Computed values

According to r2SCAN+rVV10, C4H8CuO6 (space group P-1) has a mean local plus induced spin moment per Cu atom of 1 μ_B.
At the r2SCAN+U level, Mn2(SO3)(OH)2 (space group Pnma) shows a mean local plus induced spin moment per Mn atom of 5 μ_B.
According to r2SCAN+U, MgNiPtO4 (space group Imma) has a mean local plus induced spin moment per Ni atom of 2 μ_B.
At the DFT (r2SCAN) level, VPt2Ag (space group P4/mmm) shows a mean local plus induced spin moment per V atom of 1.46 μ_B.
At the DFT (r2SCAN) level, Ni2IrPt (space group P4/mmm) shows a mean local plus induced spin moment per Ni atom of 1.16 μ_B.
According to r2SCAN+U, LuWO4 (space group P2/c) has a mean local plus induced spin moment per W atom of 1 μ_B.
At the r2SCAN+U+rVV10 level, Na2MoBr6 (space group R-3) shows a mean local plus induced spin moment per Mo atom of 2 μ_B.
According to r2SCAN+U, MnScWO6 (space group P42nm) has a mean local plus induced spin moment per Mn atom of 4 μ_B.
According to r2SCAN+U, NiScF6 (space group R-3) has a mean local plus induced spin moment per Ni atom of 3 μ_B.
At the r2SCAN+U+rVV10 level, Rb2VCl4F (space group P4/mmm) shows a mean local plus induced spin moment per V atom of 2 μ_B.
At the DFT (r2SCAN) level, LiBaHgF6 (space group P312) shows a mean local plus induced spin moment per Hg atom of 1 μ_B.
At the r2SCAN+U level, AuCr(SO4)2 (space group C2/m) shows a mean local plus induced spin moment per Cr atom of 3 μ_B.
According to DFT (r2SCAN), ScIr3B2 (space group P6/mmm) has a mean local plus induced spin moment per Sc atom of 0.31 μ_B.
At the r2SCAN+U level, SrCoO3 (strontium cobaltite) (space group Pna21) shows a mean local plus induced spin moment per Co atom of 1 μ_B.
According to DFT (r2SCAN), PdGeF6 (space group R-3) has a mean local plus induced spin moment per Pd atom of 2 μ_B.
According to DFT (r2SCAN), AgHf2TeO8 (space group Cmmm) has a mean local plus induced spin moment per Ag atom of 0.80 μ_B.
According to DFT (r2SCAN), Na2FeSe2 (space group Ibam) has a mean local plus induced spin moment per Fe atom of 4 μ_B.
According to DFT (r2SCAN), SrLaZn2 (space group P4/mmm) has a mean local plus induced spin moment per La atom of 0.28 μ_B.
At the DFT (r2SCAN) level, MnRhTeO6 (space group P-31c) shows a mean local plus induced spin moment per Mn atom of 3.99 μ_B.
At the DFT (r2SCAN) level, Ba2FeS3 (space group Pnma) shows a mean local plus induced spin moment per Fe atom of 3.92 μ_B.
At the DFT (r2SCAN) level, MnTaWO6 (space group P42nm) shows a mean local plus induced spin moment per Mn atom of 4.79 μ_B and a mean local plus induced spin moment per W atom of 0.94 μ_B.
According to r2SCAN+U, MnV2O6 (manganese metavanadate) (space group P-31m) (remark: Some of its fitted couplings may be false, so none of these values can be relied on) has a mean local plus induced spin moment per Mn atom of 5 μ_B.
At the DFT (r2SCAN) level, Co2SbTe (space group P-6m2) shows a mean local plus induced spin moment per Co atom of 1.33 μ_B.
According to DFT (r2SCAN), Bi2NiAlO6 (space group R3) has a mean local plus induced spin moment per Ni atom of 2.24 μ_B.